With HSE, we obtain for an atomically thin sheet of PtSe2 (uniaxially strained in-plane by +1.2%, normal to a shortest lattice vector) a computed smallest direct gap of 2.127 eV. Calculations on WSnS3Se (Ima2) with HSEsol yield a computed band gap of 0.00 eV. With AM05, we obtain for WO2Cl (P4/mmm) a density of states within about 0.2 eV of the Fermi level of 0.331 states/eV per atom and a mean Fermi velocity of 6.474 10⁵ m/s. With GGA-PBEsol, we obtain for ordered Sn0.25Si0.25Ge0.5 (P3m1) a lattice constant a of 4.116 Å, a lattice constant c of 6.794 Å, a density of 4.864 g/cm³ and a mean distance to the nearest neighbour of 2.475 Å. With LDA, we obtain for ZnFeTe2 (P-4m2) (+3.6% (001) biaxial strain) a largest spin moment on one atom of 3.029 μB. With MACE-MPA-0 (machine-learned potential), we obtain for ordered Hg0.5Zn0.5O (P3m1) a formation energy of -0.88 eV per atom. With PBE+D3(BJ), we obtain for SnPbSr2F8 (P4mm) a density of 5.524 g/cm³, a mean distance to the nearest neighbour of 2.311 Å, a lattice constant a of 4.417 Å, a lattice constant c of 10.06 Å and a mean distance from the Sr site to its first shell of neighbours of 2.761 Å. With GGA-PBEsol, we obtain for TaSiC2 (P6_3mc) a density of states within about 0.2 eV of the Fermi level of 0.354 states/eV per atom. With revPBE, we obtain for Au (Fm-3m) an elastic constant C44 of 24.29 GPa, a Poisson's ratio (Hill average) of 0.436, a longitudinal speed of sound in a polycrystal of 2.905 km/s, a transverse speed of sound in a polycrystal of 0.979 km/s and an elastic Debye temperature of 125.8 K. In the lab, it shows a C44 of 42 GPa (cubic, single crystal, 296.5 K), a Poisson's ratio of 0.41 (polycrystalline average), a longitudinal speed of sound of 3.281 km/s (298 K), a transverse speed of sound of 1.2 km/s (293 K, hard drawn) and a Debye temperature of 170 K (3-layer polytype, calorimetric, Debye curve fitted where Cm = half of 3R). With GGA-PBEsol, we obtain for an atomically thin sheet of ZrSeTe (-1.5% equibiaxial in-plane strain) (remark: doubtful) a work function of 4.90 eV. With vdW-DF, we obtain for CdSnO2 (P4mm) a volume of 19.6 Å³ per atom. With PET-OMAD-S (machine-learned potential), we obtain for ordered IrPtGe0.5Si1.5 (Pm) a formation energy of -0.69 eV per atom.